DFT results

second transition state for Al–N bond cleavage by aqueous F⁻ in the AlN cluster model Al(NH2)2(NH3)-NHAl(NH2)2(NH3), 3 further explicit waters, etchant at 1 mol/L, a path on which the metal first binds the new group; at this point: H transfer | ωB97M-V/SMD//B3LYP-D4 | Al(central)–N(leaving) Wiberg index 0.40 | intrinsic atomic orbital partial charge on the central aluminum atom 1.37 e | IAO atomic charge on the departing N atom -1.00 e
earliest transition state on the aqueous H2O2 oxidation path of the Al-N bond of the AlN cluster Al(OH)2(H2O)-NH2, 3 further explicit waters, etchant at 1 mol/L, multistep oxidation; at this point: Al-O forms and 2 H transfers | ωB97M-V/SMD//B3LYP-D4 | Al(central)–N(leaving) Wiberg index 0.37 | intrinsic atomic orbital partial charge on the central aluminum atom 1.48 e | IAO atomic charge on the departing N atom -0.80 e | Wiberg index for the partially formed Al-O bond 0.32
TS2 (AlCl2(H2O)-NH2 + HBr, Al–N cleavage, AlN cluster model, aq.), 3 further explicit waters, etchant at 1 mol/L, its parts already together, a path on which the metal first binds the new group; at this point: Al-N breaks and H transfer | ωB97M-V/SMD//B3LYP-D4 | Al(central)–N(leaving) Wiberg index 0.11 | intrinsic atomic orbital partial charge on the central aluminum atom 1.03 e | IAO atomic charge on the departing N atom -0.83 e
TS2 for Al–N bond cleavage in AlCl2(H2O)-NHAl(OH)2(H2O) (AlN cluster model) by aqueous HF2⁻, 3 further explicit waters, etchant at 1 mol/L, a path on which the metal first binds the new group; at this point: Al-F forms and 2 H transfers | ωB97M-V/SMD//B3LYP-D4 | Al(central)–N(leaving) Wiberg index 0.49 | intrinsic atomic orbital partial charge on the central aluminum atom 1.25 e | IAO atomic charge on the departing N atom -1.06 e | Wiberg index for the partially formed Al-F bond 0.12